Ba2MnCrP4O14 [P1, no. 1] by PBEsol (remark: doubtful) -> mean electron effective mass 2.48 m_e
Ba2SrMg3O6 [C2] by WC -> mean electron effective mass 0.38 m_e
Cd4HgSeTe4 [Imm2] by MS1 -> mean electron effective mass 0.04 m_e
InSbSe3 [Cmc21, no. 36], free-standing 2D crystal, 2L by HISS -> mean electron effective mass 0.29 m_e
AgP3O8 [C2/m, no. 12] by r2SCAN+D3(BJ)-ATM (remark: doubtful: it relaxed to a cell whose proportions differ from the given one's by over 8%) -> mean electron effective mass 0.53 m_e
Hf3S5Se [Cm, no. 8] by rev-vdW-DF2 (remark: doubtful) -> mean electron effective mass 0.54 m_e
USeO5 [P21/m], sheet, 1 layer by r2SCAN+D3(BJ) (remark: doubtful) -> mean electron effective mass 7.37 m_e
palmierite-type K2PbMo2O8 by GAM (remark: doubtful) -> mean electron effective mass 1.51 m_e
Zn2InPN4 [Pmn21] by r2SCAN -> mean electron effective mass 0.26 m_e
ordered CsK0.5Rb0.5As3 [Fmm2, no. 42] by HSE06 (remark: doubtful) -> mean electron effective mass 1.22 m_e
CdZn2S2Te [P3m1] by r2SCAN+D3(BJ) -> mean electron effective mass 0.16 m_e
Mg3BN3 [P4/mmm] by BLYP -> mean electron effective mass 0.30 m_e